r²SCAN on r²SCAN+rVV10 geometries gives a surface Cu atom (bonded to 9 Cu, and to O of the adsorbate; 0.1 Å above the adsorbate-free surface's top heavy atom) beside intact adsorbed HCOOH on pristine copper (111) substrate (surface coverage 1.14 nm⁻²) a Bader charge of Cu (ground state) of 0.17 e and a Bader charge of Cu (with the core hole, counting its charge) of 0.67 e.
HSE06-D3(BJ)//r²SCAN+rVV10 gives the reaction Hf(CH3)2* + 2 F* → Hf vacancy + HfF2(CH3)2(g) at a top Hf atom (originally bonded to 6 F) on non-crystalline HfF$_{4}$ (1.39 nm² supercell) (remark: not checked against measurements; one site of one small amorphous model) a desorption energy of the etch product of 2.70 eV.
PBEsol predicts that β-MgAgSb (P4/nmm) (r2SCAN structure) has a ballistic conductance per area (across the (001) plane) of 0.133 ×10¹⁵ S/m², a ballistic conductance per area (across the (100) plane) of 0.151 ×10¹⁵ S/m², a ballistic conductance per area (across the (110) plane) of 0.165 ×10¹⁵ S/m², a ballistic conductance per area (across the (101) plane) of 0.158 ×10¹⁵ S/m² and a ballistic conductance per area (across the (111) plane) of 0.165 ×10¹⁵ S/m².
r²SCAN predicts that Ti-doped polar orthorhombic Hf$_{0.5}$Zr$_{0.5}$O$_{2}$ (Pca2₁) with Ti on 3.12% of cation sites (stress-free, one Zr$_{16}$Hf$_{15}$TiO$_{64}$ SQS, monodomain, 1 = long axis, 3 = polarization direction with fluorite as the nonpolar reference) (remark: not checked against measurements) has a piezoelectric constant d33 of -2.0 pm/V, a piezoelectric constant d31 of -5.9 pm/V, a piezoelectric constant d32 of -2.6 pm/V, a piezoelectric constant d15 of -5.5 pm/V, a piezoelectric constant d24 of 7.2 pm/V and a piezoelectric constant d33,f of a clamped film (along c) of -4.20 pm/V.
HSE06 ΔSCF on r²SCAN geometries predicts that a Ga atom (neighbours O at 1.80, 1.86 and 1.87 Å; H at 1.70 Å; nearest metal In at 2.95 Å; 1.7 Å from the defect) at an O vacancy holding one H (charge +1; as H on metal; the missing O was bonded to 2 In, 1 Ga and 1 Zn; nearest metals Ga at 2.0 Å, In at 2.3 Å, In at 2.5 Å, Zn at 2.5 Å and In at 3.4 Å) in amorphous indium gallium zinc oxide with an atomic ratio of In:Ga:Zn = 5:1:3 (remark: not checked against measurements; a learned potential made the glass; without the cell's charged background, about 0.2 eV higher per unit of positive charge) has a core-level Ga 2p binding-energy shift (relative to its element's mean in the defect-free film) of 0.25 eV.
rev-vdW-DF2//r²SCAN+rVV10 predicts that the reaction AsH3(g) + CH3* → AsH2* + CH4(g) (exchange with a surface group; the molecule's H atom bonds to the surface group's C atom, and the rest of the molecule stays on the surface) at a surface Al atom on otherwise adsorbate-free AlAs(110) surface (H adsorbed on a neighbouring As atom, 1.36 nm² slab cell) (remark: not checked against measurements) has an adsorption energy before reaction (negative if bound) of -0.76 eV, a reaction energy (from the separated reactants to the separated products) of -0.43 eV, a reaction energy (from the separated reactants to the adsorbed products, before desorption) of -0.63 eV and a desorption energy of the gaseous product of 0.19 eV.
B3LYP-D4/C-PCM gives TS2 for Ge–Sn cleavage in GeH$_{2}$(OH)-SnH$_{3}$ (GeSn cluster model) by F⁻ in water (3 further explicit waters, etchant at 1 mol/L, direct path with no adduct; at this point: Ge-O forms and H transfer) a Ge-Sn distance (bond to the leaving group) of 4.589 Å, a magnitude of the imaginary frequency of 1216 cm-1, a Ge-O distance (forming bond) of 2.084 Å and an angle between the forming bond and the bond to the leaving group of 40 degrees.
r²SCAN on r²SCAN+rVV10 geometries gives an isolated slab with 5 metal-atom layers built from bulk P42/nmc HfO$_{2}$ in the (101) orientation (planes indexed using lattice constants 3.6, 3.6, 5.2 Å, after adsorption of 6 H$_{2}$O on each face of the 45 Å² cell) (remark: not checked against measurements) an energy relative to the bulk monoclinic (P21/c) phase and free H2O at 0 K of -81.3 meV per cation and an energy of the crystal that it was cut from relative to the bulk monoclinic (P21/c) phase of 147.5 meV per cation.
transition-state theory on r²SCAN+rVV10 gives the reaction AsH3(g) + Cl* → AsH2* + HCl(g) (exchange with a surface group; the two bonds swap partners) at a surface Ge atom next to Ge on Cl-covered Si(001)-2×1 (2.36 nm² cell) (remark: not checked against measurements) a log10 of the rate of crossing the barrier in s⁻¹ (from the gas at 1 Torr, per free site, 400 °C) of -3.1, a log10 of the rate of crossing the barrier in s⁻¹ (from the gas at 1 Torr, per free site, 600 °C) of -1.8, a log10 of the rate of crossing the barrier in s⁻¹ (from the gas at 1 Torr, per free site, 800 °C) of -1.0 and a log10 of the rate of crossing the barrier in s⁻¹ (from the gas at 1 Torr, per free site, 1000 °C) of -0.3.
r²SCAN predicts that an interstitial N2 molecule in amorphous In-Ga-Zn oxide (In:Ga:Zn = 1:1:2) (charge 0, as an N2 molecule, with N bonded to no metal, and N bonded to no metal) (remark: a learned potential made the glass) has a N-N bond length of 1.093 Å, a highest harmonic wavenumber of the defect's atoms, with the host held of 2398 cm-1 and a mean Bader charge of that N of -0.04 e.
r²SCAN with a full core hole gives an O atom (neighbours Ga at 1.83 Å (which has 4 O), Zn at 2.03 Å (4 O), In at 2.10 Å (5 O)) in a-InGaZnO$_{4}$ at a low density of 5.24 g/cm³ (quenched structure 1, no defects, broadening of 1 eV, energy axis shifted so the ZnO peak matches experiment) (remark: such values missed their lab check; a learned potential made the glass) an onset of the O K-edge absorption (where the cross-section reaches 0.25 Mb) of 531.73 eV, a centroid of the O K-edge absorption (over 528 to 548 eV) of 538.43 eV, a peak energy of the O K-edge absorption (1st of 3 peaks) of 533.7 eV, a peak energy of the O K-edge absorption (2nd of 3 peaks) of 536.5 eV and a peak energy of the O K-edge absorption (3rd of 3 peaks) of 543.4 eV.
PBEsol gives titanium nitride (Fm$\bar{3}$m, no. 225) (relaxed [100] tensile loading at a fixed hydrostatic pressure of 8 GPa, with the pressurized crystal as the stress and strain reference) (remark: not checked against measurements; in r2SCAN an instability sets in before the peak) an ideal tensile strength (first peak of the true stress) of 42.1 GPa and an engineering tensile strain at the peak stress of 15 %.
ωB97M-V//ωB97X-D3(BJ) predicts that gaseous Zr(OMe)3(SMe) (name: (methanethiolato)trimethoxozirconium) (remark: not checked against measurements; the ion is at best metastable; a dipole-bound anion wouldn't show in this basis) has an adiabatic electron affinity of -0.10 eV.
PBEsol on HSE06 geometries predicts that Fe on a lattice site in diamond cubic silicon (Fd$\bar{3}$m, no. 227) (charge 0, spin 2, about Cs symmetry, nucleus: Si with 3 Si at 2.33 to 2.37 Å and 1 Fe at 2.39 Å, 2.39 Å from the atom with the most spin, mean of 2 alike) (remark: not a gapped ground state in this method) has a net spin on the atom (in its Voronoi cell) of 0.097 electrons.
PBE0-D3(BJ)/SMD//B3LYP-D4 gives the aqueous cleavage of the Si-O bond of Si(CH3)(OH)2-OSiH3 (a cluster model of a low-k organosilicate) by H2F3⁻ (3 further explicit waters, etchant at 1 mol/L, associative path) (remark: this method missed its lab check; the change with temperature is unreliable) a log10 of the Eyring rate per bond in s⁻¹ (80 °C, 1 mol/L of etchant) of 2.4.
r²SCAN+rVV10 on r²SCAN geometries gives one impact of a neutral 25 eV Ar atom on bare (100) face of Ge with tilted dimers in p(2×2) periodicity (incident along the normal, on a line that passes 0.78 Å from Ge 3.0 Å below the top and 1.28 Å from Ge 4.4 Å below the top, slab at 0 K, at the moment of the greatest force on the projectile) (remark: not checked against measurements; one trajectory, not a mean) a potential energy (relative to the slab at rest and the projectile far away) of 13.20 eV.
harmonic transition-state theory on optB88-vdW//rev-vdW-DF2 predicts that the reaction Mo(CO)6* → Mo(CO)5* + CO* on Mo(110) precovered with 11.4 H per nm² (1.75 nm² cell) (remark: the same calculation in rev-vdW-DF2 missed its lab check on clean surfaces' barriers; may be too fast, as any rise to the separated fragments isn't counted) has a log10 of the forward rate constant in s⁻¹ (200 °C) of 12.4, a log10 of the forward rate constant in s⁻¹ (300 °C) of 12.5, a log10 of the forward rate constant in s⁻¹ (400 °C) of 12.6 and a log10 of the reaction probability per collision from the gas (300 °C, if the layer doesn't block it) of 0.0.
optB88-vdW on rev-vdW-DF2 geometries gives an ordered monolayer of the amine C18H39N (R-NH2 → RNH2*, R = octadecyl) on pristine (0001) facet of Co (packing density 5.44 molecules/nm², 2 per supercell) (remark: not checked against measurements; noisy by about 0.05 eV) a work function of the uncoated surface of 5.24 eV.
PW6B95-D3(BJ)//ωB97X-D3(BJ) predicts that the gas-phase reaction Al(CH3)3 + Si(OOH)(OSiH3)3 → Al(OOSi(OSiH3)3)(CH3)2 + CH4 (second reactant: a molecular model of a hydroperoxide; surface modeled: silica) (remark: not checked against measurements; another of the model's groups binds in the highest saddle, which may lie too low) has an activation enthalpy at 298 K (from separated reactants, singlet path) of -48.3 kJ/mol.
r²SCAN predicts that orthorhombic antipolar ZrO$_{2}$ (space group No. 61, Pbca) containing barium on 3.12% of its cation sites and charge-balancing oxygen vacancies on 1.56% of its O sites (in-plane lattice fixed to the polar phase's (111) plane at +1% biaxial strain, most stable orientation of this phase, one Zr$_{31}$BaO$_{63}$ special quasirandom structure) (remark: not checked against measurements) has an energy relative to the polar Pca21 film of -4.4 meV per formula unit.
HSE06 (relaxed in HSE06) gives interstitial H in amorphous In-Ga-Zn-O with an In:Ga:Zn atomic ratio of 1:2:1 (171-atom cell, configuration 2, Fermi energy at the conduction band edge, ½H$_{2}$ reference) (remark: a learned potential made the glass; not checked against measurements) a formation energy at the most stable site (charge +1) of -0.95 eV and a formation energy at the most stable site (charge -1, counting only the hydride at -1) of 0.55 eV.
r²SCAN+SOC + Boltzmann transport predicts that AlAg$_{2}$Li (Fm$\bar{3}$m, no. 225) (remark: the same calculation in r2SCAN missed its lab check) has a phonon-limited resistivity at 295 K of 4.81 μΩ cm, a phonon-limited resistivity at 373 K of 6.22 μΩ cm and a phonon-limited resistivity at 673 K of 11.5 μΩ cm.
r²SCAN on r²SCAN+rVV10 geometries predicts that one N2 molecule in amorphous SiN:H containing 20 at.% hydrogen (modeled as Si$_{44}$N$_{62}$H$_{26}$) (one supercell's bottleneck, ring window of 9 Si + 9 N atoms, centered 1.68 Å from the nearest atom of the guest-free host, minimum contact distance d(N–H) = 2.06 Å) (remark: not checked against measurements; the glass is a bond-switching model; for the intact gas, which may also react with the glass) has a barrier to permeation (highest point of the easiest path through the glass, relative to the free gas) of 1.44 eV and a barrier to diffusion (highest point of the easiest path through the glass, relative to the lowest site) of 1.59 eV.
ωB97M-V//ωB97X-D3(BJ) gives the dissociative attachment process e + HfF$_{4}$(CO) → F⁻ + HfF$_{3}$(CO) in the gas phase (remark: not checked against measurements) a thermochemical threshold energy at 0 K of 3.30 eV.
RPBE on rescaled r²SCAN geometries predicts that interstitial H in dimolybdenum carbide (Pbcn, no. 60) (H$_{2}$ partial pressure of 1 bar, provided no compound precipitates) (remark: not checked against measurements) has a log10 of the solubility in H atoms per host atom (100 °C) of -7.6, a log10 of the solubility in H atoms per host atom (400 °C) of -5.8 and a log10 of the solubility in H atoms per host atom (800 °C) of -5.0.
HSE06 on r²SCAN geometries predicts that the F-43m InP host with silicon incorporated at 3.7% of the indium lattice positions (7.3×10²⁰ cm⁻³) (periodically arranged neutral impurities, cell dimensions from r2SCAN+rVV10 for the undoped crystal, no spin-orbit interaction) (remark: this method missed its lab check; the sampled k-points may miss some valleys) has a rise of the absorption edge (undoped host with as many electrons in jellium) of 1.085 eV, an optical effective mass (undoped host with as many electrons in jellium) of 0.271 m_e and a unscreened plasma energy (undoped host with as many electrons in jellium) of 1.92 eV.
ωB97M-V//ωB97X-D3(BJ) gives gaseous ZrOF (name: fluorooxozirconium) a change in the cation's energy on relaxing from the neutral's geometry of -0.11 eV and a change in the anion's energy on relaxing from the neutral's geometry of -0.03 eV.
DD-PBE0 on HSE06 geometries predicts that a missing La atom adjacent to N replacing O in A-type lanthanum oxide (charge +1, spin 1/2, on the O site with 4 La at a mean 2.39 Å, about C1 symmetry, nucleus: La with 6 O at 2.34 to 2.56 Å and 1 N at 3.26 Å, 3.26 Å from the atom with the most spin) has a net spin on the atom (in its Voronoi cell) of 0.003 electrons.
ωB97X-D3(BJ) predicts that gaseous Mo(iPr)Cl5 (name: pentachloro(isopropyl)molybdenum) has a Hirshfeld charge on the Mo atom of 0.65 e, a Hirshfeld charge on the isopropyl ligand of 0.13 e, a least positive Hirshfeld charge on one Cl atom of -0.23 e and a most positive Hirshfeld charge on one Cl atom of -0.10 e.
LAK on r²SCAN+rVV10 geometries gives 2H-MoS$_{2}$ (P63/mmc) substitutionally doped with arsenic to 7.7×10²⁰ cm⁻³ (2.08% of the sulfur sites) (bulk layered structure, periodically repeated neutral impurities, r2SCAN+rVV10 lattice of the pure host, spin-orbit coupling not included) (remark: not checked against measurements) a number of free holes per dopant of 1.
r²SCAN predicts that an H atom (neighbours Zn at 1.62 Å (which has 3 O), Zn at 1.89 Å (3 O), Zn at 2.24 Å (4 O); nearest O at 2.62 and 2.66 Å) at an O vacancy holding one H (charge 0; as H on metal; the missing O was bonded to 1 Ga and 3 Zn; nearest metals Zn at 1.7 Å, Zn at 1.9 Å, Zn at 2.3 Å, Ga at 2.7 Å and Zn at 3.3 Å) in a-Ga-Zn-O (cation ratio Ga:Zn = 1:2) (remark: a learned potential made the glass; this form is never the stable one in HSE06) has a net s spin on the atom (in its PAW sphere) of 0.006 electrons.
r²SCAN+rVV10 + transition-state theory with a kT/h prefactor predicts that a Si dangling bond (backed by three Si, a model of the Pb1 centre) near the interface of SiO$_{2}$/Si(001) (model 2) (1.1 Å into the Si from interface 2, total charge 0, reaction: Si• + H2 → Si-H + H) (remark: one path at one site in one model; the released atom ends up bonded, not free; the same calculation in HSE06 missed its lab check) has a log10 of the zero-point-corrected forward rate per second (at 125 °C) of 1.8, a log10 of the zero-point-corrected forward rate per second (at 400 °C) of 6.6, a log10 of the zero-point-corrected reverse rate per second (at 125 °C) of 6.9 and a log10 of the zero-point-corrected reverse rate per second (at 400 °C) of 9.6.